Simulation summary

## CoSi$_2$ (Fm$\bar{3}$m, cubic), Co vacancy (V$_{Co}$) diffusion, self-diffusion, rich limits set by the pure elements or spontaneous vacancies, ignoring other compounds
DFT (r2SCAN) results
remark: this method missed its lab check; diffusion in real samples may be far faster
diffusion activation energy at the equilibrium vacancy concentration under Co-rich conditions: 4.61 eV
diffusion activation energy at the equilibrium vacancy concentration under Si-rich conditions: 3.38 eV

## Ir (Fm$\bar{3}$m, cubic), Si diffusing by the vacancy mechanism, on Ir's site, paired with a vacancy of Ir
RPBE on r2SCAN geometries results
remark: the same calculation in r2SCAN missed its lab check on differences between solutes
activation energy of diffusion with equilibrium vacancies: 2.89 eV
extrinsic diffusion activation energy (fixed vacancy concentration): 1.41 eV

## Ti$_2$CN (I4$_1$/amd, tetragonal), vacancy-assisted diffusion of substitutional Al on Ti sites, an ordered alloy
optB86b-vdW on r2SCAN geometries results
remark: the same calculation in r2SCAN missed its lab check; diffusion in real samples may be far faster
equilibrium-vacancy diffusion activation energy with μ_Ti set to bulk Ti: 10.02 eV

## Ta2C (P-3m1), Al migration by the vacancy mechanism, on Ta's site, paired with a vacancy of Ta, rich limits set by the pure elements or spontaneous vacancies, ignoring other compounds
PBEsol on r2SCAN geometries results
remark: the same calculation in r2SCAN missed its lab check; diffusion in real samples may be far faster
diffusion activation energy at the equilibrium vacancy concentration under Ta-rich conditions: 8.52 eV
diffusion activation energy at the equilibrium vacancy concentration under C-rich conditions: 7.52 eV